Simulation summary

Within r2SCAN molecular dynamics, the recoil ejection of SO from the surface of monolayer of MoS2, then modified (added O: 8.6 per nm²) (kick along the outward normal to the group SO as a whole, which has 2 S-O bonds to the surface and whose S lies 3.25 Å below the highest atom, 1.40 nm² cell at 0 K, one trajectory after a recoil of 3.075 eV, the departing fragment being the kicked atoms with any ligands that hung on them, less any that have broken away) (remark: may be off, as the trajectory didn't conserve energy well) is found to have an E_⊥ of the departing fragment at 146.37 fs of 0.64 eV, an E_⊥ of the departing fragment at 179.37 fs of 0.43 eV, an E_⊥ of the departing fragment at 215.36 fs of 0.42 eV, an E_⊥ of the departing fragment at 263.36 fs of 0.24 eV, an E_⊥ of the departing fragment at 314.36 fs of 0.19 eV and an E_⊥ of the departing fragment at 377.36 fs of 0.10 eV.